Calculated properties

pristine Si(100) in the p(2×2) buckled-dimer reconstruction after an uptake of 1.7 HBr nm⁻², recoil ejection of SiBr from the surface, kick along the outward normal to the group SiBr as a whole, which has 3 Si-Si bonds to the surface and whose Si lies 2.08 Å below the highest atom, 1.18 nm² cell at 0 K
functional: r2SCAN
remark: Bader's method divides the host's own bonds unreliably
q_Bader of the kicked Si (before the kick): 0.51 e
mean Bader charge ⟨q_Si⟩ of its bonding partners before the recoil: 0.25 e